When Ba2CaMoO6 (space group I4/m) is calculated with DFT (r2SCAN), the density is 5.70 g/cm³, the energy above competing phases is -49 meV/atom and the cohesive energy is 5.82 eV/atom.
We ran hybrid DFT (HSE06) on the magnesium cadmium tin arsenide Mg5CdSn6As12 (space group I-4, tetragonal) and found that its calculated least direct gap is 0.72 eV and its calculated band gap with spin-orbit coupling is 0.64 eV.
We ran DFT (r2SCAN) on ordered CaGa0.5Al1.5O4 (space group Pm, monoclinic) and found that its bulk modulus is 165 GPa.
When Ta4RePt2 intermetallic (space group P4/nmm, tetragonal) is calculated with DFT (r2SCAN), the net moment is 0.00 μB per atom.
When a (105)-oriented surface of Sr3Zn2Sc2As2O5 (space group I4/mmm, tetragonal) is calculated with DFT (r2SCAN), the ionization potential is 2.79 eV.
When the copper zinc aluminum sulfide CuZn2AlS4 (space group Pmn21, orthorhombic) is calculated with hybrid DFT (HSE06), the net moment is 0.00 μB per atom.
We ran DFT (r2SCAN) on a (10-11)-oriented surface of Fe2Co intermetallic (space group P-3m1, trigonal) and found that its surface energy is 2.89 J/m².
When a (10-14)-oriented surface of strontium nitride fluoride (space group R-3m, rhombohedral) is calculated with band alignment in G0W0 (on r2SCAN's bands) (remark: about 0.6 eV more on a face of like energy), the ionisation energy by G0W0 is 3.54 eV and the electron affinity by G0W0 at the most stable face is 0.58 eV.
We ran r2SCAN+rVV10 on the barium indium arsenide Ba2In5As5 (space group Pnma, orthorhombic) and found that its elongation of the equilibrium shape is 1.1, its flatness of the equilibrium shape is 1.05, its share of the equilibrium shape on its main form of face is 39 %, its mean surface energy of the equilibrium shape is 0.65 J/m², its formation energy of a 5 nm particle is -0.585 eV per atom and its sphericity of the equilibrium shape is 0.92.
When a (001)-oriented surface of gallium thorium hafnium nitride GaTh2Hf3N3 (space group Cmcm, orthorhombic) is calculated with DFT (r2SCAN), the surface energy is 1.83 J/m².
When the cesium bismuth oxide CsBiO2 (space group C2/c, monoclinic) is calculated with hybrid DFT (HSE06), the calculated least direct gap is 3.35 eV.
When the zinc titanium vanadium nitride ZnTiV2N2 (space group P63/mmc, hexagonal) is calculated with DFT (r2SCAN), the largest atomic moment is 0.96 μB, the magnetisation is 0.00 T, the size of the spin polarisation at Fermi level is 0.00 % and the lead of parallel spins over the best other order is -41.8 meV per magnetic atom.
We ran hybrid DFT (HSE06) on Ba3Zn2(BO3)3F (space group Pnma, orthorhombic) and found that its energy of formation is -2.65 eV per atom.
We ran DFT (r2SCAN) on a (001)-oriented surface of CoNi2Cu4 intermetallic (space group I4/mmm, tetragonal) and found that its adsorption energy of H by r2SCAN is -0.26 eV, its adsorption energy of S by r2SCAN is -1.86 eV and its adsorption energy of H less that of S by r2SCAN is 1.59 eV.
When a (0001)-oriented surface of nickel zinc germanide Ni2ZnGe3 (space group R-3m, rhombohedral) (NM calculation) is calculated with DFT (r2SCAN), the surface energy is 0.77 J/m².
When a (011)-oriented surface of strontium nickel iridium arsenide Sr3Ni4Ir2As6 (space group Immm, orthorhombic) (NM calculation) is calculated with DFT (r2SCAN), the work function is 3.84 eV.
We ran DFT (r2SCAN) on the (01-1) surface of Y8AgIn7O24 (space group P-1) and found that its surface energy is 1.21 J/m².
We ran DFT (r2SCAN) on Ca2AlAsO6 (space group P21/c, monoclinic) and found that its volume is 10.1 Å³ per atom.
We ran hybrid DFT (HSE06) on CdZnO2 (space group I-42d) and found that its calculated band gap is 1.48 eV.
We ran hybrid DFT (HSE06) on tellurium(VI) oxide (space group Cmcm, orthorhombic) and found that its energy of formation is -0.77 eV per atom. As measured, TeO3 (R-3c) has a formation enthalpy of -83.6 kcal/mol.
We ran DFT (r2SCAN) on the hafnium titanium antimonide HfTiSb (space group I4/mmm, tetragonal) and found that its calculated band gap is 0.00 eV.
When mercury(II) telluride (space group P42/mnm, tetragonal) is calculated with r2SCAN+rVV10, the energy of formation is -0.10 eV per atom. When HgTe (F-43m) is measured, the formation enthalpy is -7.6 kcal/mol (298 K).
When the lithium thallium cadmium telluride LiTlCd2Te4 (space group I-42m, tetragonal) is calculated with r2SCAN+rVV10, the density is 5.76 g/cm³, the energy above competing phases is 32 meV/atom and the cohesive energy is 2.60 eV/atom.
We ran r2SCAN+rVV10 on MgCd2TeSe2 (space group Cmc21, orthorhombic) and found that its volume is 29.7 Å³ per atom.
We ran DFT (r2SCAN) on the (10-17) surface of Hf2OsC (space group R-3m) and found that its surface energy is 2.04 J/m².
We ran RPBE on a (110)-oriented surface of full-Heusler Ni2HfSn (space group Fm-3m, cubic) and found that its adsorption energy of C by RPBE is 1.55 eV.
When ordered In0.5Ga0.5As (space group P-42c, tetragonal) is calculated with r2SCAN+rVV10, the energy of formation is -0.39 eV per atom.
When the barium rhenium indium phosphide Ba6ReIn3P8 (space group P1, triclinic) is calculated with a learned potential, on a structure that the potential relaxed and DFT didn't, the volume by a learned potential, on a structure that it relaxed and DFT didn't is 28.52 Å³ per atom, the formation energy by a learned potential, on a structure that it relaxed and DFT didn't is -0.835 eV per atom and the energy above rivals by a learned potential, on a structure that it relaxed and DFT didn't is 126 meV per atom.
We ran DFT (r2SCAN) on Ta4Ni2Pt3 (space group I4/mmm) and found that its net moment is 0.00 μB per atom.
When TaGeSb (space group P4/nmm) is calculated with the RPA on formation and cohesion (on r2SCAN's orbitals), the formation energy by the RPA is -0.28 eV per atom and the cohesive energy by the RPA is 5.17 eV per atom.
We ran DFT (r2SCAN) on the niobium gallium aluminum germanide NbGaAlGe (space group I-4m2, tetragonal) and found that its net moment is 0.00 μB per atom.
We ran hybrid DFT (HSE06) on BaAgZnAlTe4 (space group I-4, tetragonal) and found that its calculated least direct gap is 1.58 eV.